First-principles data

Formula & Symmetry & Case & Method & Remark & Initial-state ΔBE(Al 2p) vs. defect-free crystal (single atom at r = 2.5 Å from defect center) [eV] & Al 2p BE shift vs. the defect-free crystal in the initial-state approximation (single atom 2.8 Å from the defect centre, 3rd highest in value of 3 environments at this distance) [eV] & Initial-state Al 2p core-level binding energy shift relative to the pristine crystal for an atom 2.8 Å from the defect center (2nd highest value among 3 inequivalent site types at that distance) [eV] & Initial-state Al 2p core-level binding-energy shift relative to the perfect crystal (single atom 2.8 Å from the defect center, highest value among 3 inequivalent sites at that distance) [eV] & Initial-state ΔBE(Al 2p) vs. defect-free crystal (single atom at r = 3.0 Å from defect center) [eV] & Initial-state ΔBE(Al 2p) vs. defect-free crystal (single atom at r = 3.1 Å from defect center) [eV] \\
\hline
α-Al2O3 & R-3c & Ga on Al's site next to a vacancy of O, charge -2 & r2SCAN meta-GGA & such values missed their lab check, which had only other elements & -1.71 & -2.00 & -1.21 & -0.70 & -0.48 & -1.09 \\